Computed values

According to a mean-field microkinetic model on optB88-vdW//rev-vdW-DF2 (worse than guessing on published processes), thermal ALD of Mo on Mo(111) from MoH2Cp2, then O2, then H2 (doses: 10 Pa for 2 s then 100 Pa for 10 s then 100 Pa for 10 s, with 5 s purges) (remark: this model missed its lab check; the precursor already loosens a ligand as it lands; the model has no sink for the precursor's carbon, so any that stays limits growth; saturation is unsure, as dense layers rebuild the surface; self-limited growth, with solid MoO2 favoured) has a net Mo loading per cycle at T = 300 °C of 2.4 atoms/nm².